Formula & Space group & System & lab value & Functional & Remark & Result \\
\hline
orthorhombic chromium boride CrB₄ & Immm, No. 71 & (110) surface, 7.2 Å slab & - & SevenNet-0 (machine-learned potential) & - & surface formation energy 2.4 J m-2 \\
SrBiS2F & P4/nmm & sheet, 1 layer & - & HSE06@PBE & - & ionization potential (IP) 5.4 eV \\
SiAs & - & two-dimensional crystal & - & GGA-PBEsol & - & E_vac − E_CBM 3.9 eV \\
β-Sn₃N₄ & P6₃/m, No. 176 & (0001) surface, 8.6 Å slab & bulk Sn3N4 (γ, spinel, Fd-3m): band gap = 1.55 eV & DFT-LDA & - & computed band gap Eg 0.0 eV \\
rhombohedral Zn₅S₃Se₂ & R3m, No. 160 & (112̄0) surface, 7.7 Å slab & - & PET-MAD-S 1.6 (machine-learned potential) & - & surface formation energy 0.4 J m-2 \\
trigonal In₂NP & P3m1, No. 156 & - & - & GGA-PBEsol & - & formation enthalpy 0.1 eV atom⁻¹ \\
costibite CoSbS & Pmn21 & (010) surface, 9.7 Å film & - & MACE-MPA-0 (machine-learned potential) & - & surface formation energy 1.4 J m-2 \\
cubic indium gallium phosphide In₃GaP₄ & P4̄3m, No. 215 & - & - & PBEsol+D3 & - & bulk modulus B 75 GPa \\
CuAg3 & Pm-3m & - & - & GGA-PBEsol & - & shear sound speed (polycrystalline) 2.038 km/s; Debye temperature (elastic) 274.1 K \\
tetragonal Y₂Pd₂Pb intermetallic & P4/mbm, No. 127 & neutral Pd self-interstitial (Pdᵢ), 30-atom cell, μi = μi(pure element) & - & MACE-MPA-0 (machine-learned potential) & - & formation energy E_f 0.5 eV \\
cubic ZrNF & F4̄3m, No. 216 & - & - & HSE & - & computed band gap Eg 4.7 eV \\
monoclinic zirconium titanium silicide ZrTiSi₂ & P2₁/m, No. 11 & - & - & GGA-PBEsol & - & mean atomic volume 16 Å3/atom \\
orthorhombic SnSiO₄ & C222₁, No. 20 & P incorporated on the O sublattice (P_O) (site 1 of 2), 1-in-16 replacement & - & HSE & - & computed largest eigenvalue gap in the neighborhood of the Fermi level 2.723 eV; computed HOMO-LUMO gap 2.723 eV; net magnetic moment of the simulation cell (spin only) 1 Bohr magnetons; maximum site-projected spin moment 0.390 Bohr magnetons \\
RbNaF2 & P4/mmm & (110) surface, 13.2 Å film & - & r²SCAN & - & ionization potential (IP) 5.9 eV \\
PdNiSi2 & Pmn21 & (100) surface, 8.5 Å film & - & GGA-PBE & - & density of states N(E) averaged over approximately EF ± 0.2 eV 0.419 states/eV per atom \\
cubic cesium potassium cadmium chloride CsKCd₂Cl₆ & Fm3̄m, No. 225 & - & - & HSE06@PBE & - & computed band gap Eg 3.1 eV \\
trigonal Pd₆SiGe₂ & P3, No. 143 & - & - & SCAN & doubtful: it includes the strain energy of another functional's geometry & enthalpy of mixing ΔH_mix from the P31m end members Pd₂Si and Pd₂Ge 1.143 meV per atom \\
orthorhombic tridymite (SiO₂) & C222₁, No. 20 & (110) surface, 4.4 Å slab & SiO2 (amorphous): ionisation energy = 9.4 eV & PBE+D3(BJ) & - & ionization potential (IP) 8.3 eV \\
hexagonal Sc₄CdPb intermetallic & P6̄m2, No. 187 & (112̄0) surface, 5.0 Å slab & - & CHGNet 0.3.0 (machine-learned potential) & - & surface formation energy 0.6 J m-2 \\
orthorhombic ytterbium zirconium silicide YbZrSi₂ & Amm2, No. 38 & (010) surface, 4.1 Å slab & - & GGA-PBE & doubtful & surface formation energy 1.5 J m-2 \\
zinc-blende AlAs & - & Se incorporated on the As sublattice (Se_As), 1-in-16 replacement & - & r²SCAN & doubtful & net magnetic moment of the simulation cell (spin only) 0.092 Bohr magnetons; maximum site-projected spin moment 0.001 Bohr magnetons \\
TiSnSSe3 & Pm & sheet, 1 layer & - & PBE+D3(BJ) & - & density of states N(E) averaged over approximately EF ± 0.2 eV 0.201 states/eV per atom \\
In2GaN3 & P3m1 & (11-20) surface, 6.8 Å film & - & PET-OMat-S (machine-learned potential) & - & surface formation energy 1.2 J m-2 \\
trigonal InGa₃Se₃S & P3m1, No. 156 & - & - & PBE+D3(BJ) & - & length of lattice vector a 3.795 Å; c-axis lattice parameter 15.97 Å \\
tetragonal yttrium scandium nitride YSc₂N₃ & P4/mmm, No. 123 & neutral Y-on-Sc antisite defect (Y_Sc) (site 2 of 3), simulation box of 48 atoms & - & GGA-PBEsol & - & average outward displacement of the defect's nearest neighbors 0.068 Å; maximum change in position of a host atom 0.127 Å \\
WMoTe4 & Cm & sheet, 1 layer & - & rVV10 & - & ionization potential (IP) 4.9 eV \\
rhombohedral CaNiPI & R3m, No. 160 & - & - & DFT-LDA & - & density of states N(E) averaged over approximately EF ± 0.2 eV 0.892 states/eV per atom; maximum site-projected spin moment 0.000 Bohr magnetons \\
zinc-blende AlP & - & - & formation enthalpy = -166.5 kJ/mol (single crystal, 298 K) & SCAN & doubtful: it includes the strain energy of another functional's geometry & formation enthalpy -0.8 eV atom⁻¹ \\
orthorhombic Ga₃P₂N & Cmc2₁, No. 36 & - & - & DFT-LDA & - & formation enthalpy -0.5 eV atom⁻¹ \\
B2 YRh & Pm3̄m, No. 221 & (110) surface, 14.4 Å slab & - & GGA-PBEsol & - & density of states N(E) averaged over approximately EF ± 0.2 eV 0.651 states/eV per atom \\
monoclinic titanium sulfide TiS₃ & P2₁/m, No. 11 & two-dimensional crystal, layer count 1 & - & PET-OMAD-S (machine-learned potential) & doubtful: it includes the strain energy of another functional's geometry & formation enthalpy -1.1 eV atom⁻¹ \\
trigonal S & P3₁21, No. 152 & - & - & rev-vdW-DF2 & - & CBM effective mass 1.34 m0 \\